Simulation summary

SiOC(CF<sub>3</sub>)(CHC(CF<sub>3</sub>)(O)) adsorbed on the Ir(211) surface
functional: rev-vdW-DF2
shortest bond from adsorbate O to surface Ir: 2.00 Å
shortest bond from adsorbate C to surface Ir: 2.14 Å
shortest bond from adsorbate Si to surface Ir: 2.38 Å
longest O-C bond length within the adsorbate: 1.44 Å
longest C-C bond length within the adsorbate: 1.57 Å
O-Si bond length within the adsorbate: 1.68 Å